DFT results

Rb13K4CuC18O18N18 in C2
functional: r2SCAN
self-trapping energy of the hole polaron: 1.64 eV
position of the hole polaron level relative to the valence band edge: 3.34 eV

V32N3 in P2/m, (010) surface
functional: r2SCAN
specific surface energy: 2.9 J m⁻²

triclinic BeAl2C2 in P1, #1
functional: PBEsol
volumetric mass density: 2.88 g/cm3
energy relative to competing phases: 27 meV atom⁻¹

hexagonal KTiW6Si14N28 in P-6, #174
functional: r2SCAN+rVV10
V/N: 12 A^3/atom

monoclinic Mg8Sn3Se14 in P2/c, #13, Ag interstitial (Ag_i)
functional: r2SCAN+rVV10
remark: in a cell of 50 atoms, may include the filling of a band
Ag binding energy (one added atom): 0.07 eV

triclinic Sr12PbBi5PtSc5O36 in P1, #1
functional: r2SCANh
calculated E_g^SOC: 2.14 eV
volumetric mass density: 6.69 g/cm3
energy relative to competing phases: 14 meV atom⁻¹

Li4Ca3Si2N6 in C2/c
functional: an estimate of Ce³⁺'s light (r2SCAN+U ΔSCF and a learned potential's force constants)
estimated Stokes shift of the Ce³⁺ emission: 0.24 eV
estimated FWHM of each of the two Ce³⁺ emission bands at 300 K: 213 meV

HfTi2Sn2C2 in R-3m
functional: r2SCAN
volumetric mass density: 8.14 g/cm3
cohesive energy (E_coh): 6.05 eV/atom
DOS at the Fermi level: 0.306 per eV per atom

triclinic MgHg2Cd8TcS12 in P1, #1
functional: HSEsol
V/N: 24 A^3/atom

SrBeGeO4 in P63
functional: r2SCAN
V/N: 13 A^3/atom

Cs2Rb3Na2Ag8V5O20 in I222
functional: r2SCAN+rVV10
effective mass of electrons: 1.42 m0

triclinic K11Pt4(HSO3)4(SO3)4Br2Cl7 in P1, #1
functional: r2SCAN
volumetric mass density: 3.28 g/cm3
energy relative to competing phases: 78 meV atom⁻¹
cohesive energy (E_coh): 3.92 eV/atom

rhombohedral SrTh3N4(0001) surface in R-3m, #166
functional: r2SCAN
E_vac − E_F: 3.0 eV

La2GeTe in R-3m
functional: HSE06
volumetric mass density: 6.06 g/cm3
energy relative to competing phases: -7 meV atom⁻¹

Pt3Sn in I4/mmm, (112) surface
functional: r2SCAN
specific surface energy: 1.2 J m⁻²

Rb3Mg2BrCl6 in I4/mmm
functional: r2SCAN+rVV10
calculated band gap: 5.1 eV